First-principles data

Cs3InS3 (space group C2/m) / r²SCAN+rVV10 / mean Bader basin volume V_Bader of Cs: 39.8 Å^3 / mean Bader basin volume V_Bader of In: 19.2 Å^3 / mean Bader basin volume V_Bader of S: 38.5 Å^3
GePd7 (space group Fm-3m) / r2SCAN / mean Bader basin volume V_Bader of Pd: 15.0 Å^3 / mean Bader basin volume V_Bader of Ge: 13.7 Å^3
Ca2IN (space group P63/mmc) / r2SCAN / mean Bader basin volume V_Bader of Ca: 13.8 Å^3 / mean Bader basin volume V_Bader of N: 23.1 Å^3 / mean Bader basin volume V_Bader of I: 40.3 Å^3
CCr2Ga (space group R-3m) / r2SCAN / mean Bader basin volume V_Bader of Cr: 9.8 Å^3 / mean Bader basin volume V_Bader of Ga: 17.8 Å^3 / mean Bader basin volume V_Bader of C: 10.1 Å^3